DFT results

crystal	space group	functional	permittivity at 633 nm (ε1)	permittivity at 633 nm (ε2)
Y4BS3	Cmmm, #65	r2SCAN meta-GGA	0.09	7.5
Sr2Zn5In	Cmcm	r2SCAN meta-GGA	-9.9	18
Au3Al	Pmmn, #59	r2SCAN meta-GGA	-11	7.1
Y3Cu3Ga8	Immm, #71	r2SCAN meta-GGA	-0.69	30
Zr2AlSb3	P-4m2, #115	r2SCAN meta-GGA	12	13
BiSc6Se2S3	C2/m, #12	r2SCAN meta-GGA	-0.55	9.9
Zr2TiGa	P4/mmm, #123	r2SCAN meta-GGA	2.0	30
Ni2IrGe	P4/mmm, #123	r2SCAN meta-GGA	-3.5	35
BaLaMn2Se5	P4/mmm, #123	r²SCAN+rVV10	8.6	2.2
W3B	Cmcm	r2SCAN meta-GGA	4.7	28
Zr2Ni2As3	C2/m, #12	r2SCAN meta-GGA	2.9	17
Ca2Ag2Zn	P4/mbm, #127	r2SCAN meta-GGA	-14	7.5
NaBaAs2	Pnma, #62	r²SCAN+rVV10	5.7	2.6
Nb4MoMn5	P4/mmm, #123	r2SCAN meta-GGA	8.1	34
Lu3C2H	Immm, #71	r2SCAN meta-GGA	8.9	8.6
Sr2Zn4SnGe3	P-4m2	r2SCAN meta-GGA	11	20